{"formula": "ferroelectric LiTaO3", "sg": "R3c", "xc": "PBEsol", "density [g/cm^3]": 7.442, "average nearest-neighbor distance [Å]": 1.945, "a [Å]": 5.144, "c [Å]": 13.78, "Ta–neighbour distance averaged over the 6 closest atoms [Å]": 1.990, "observed": "density = 7.45 g/cm³ (trigonal, single crystal, 298 K), a = 5.153, c = 13.78 Å (rhombohedral perovskite)"}
{"formula": "GaAl7N8", "sg": "P3m1", "xc": "PBEsol", "theoretical smallest direct gap [eV]": 3.450}